Simulation summary

r2SCAN+rVV10 run on AgCuZnGeTe4 [I-4], (110) surface (remark: perhaps lowered by a distortion) finished: specific surface energy = 0.5 J/m2